formula  case  theory  shortest distance from the molecule's Cl to an inhibitor's F [Å]  height of the precursor's Mo above the undisturbed layer's top heavy atom [Å]  net Bader charge of the adsorbed molecule [e]
clean TiN(100)  MoCl5 adsorbed on a full inhibitor layer of CF3COOH (bound by CF3COOH → C2O2F3* + ½ H2; 5.6 per nm²), less one molecule per cell,, in-plane cell area 1.78 nm²  r2SCAN+rVV10  3.09  2.0  -0.14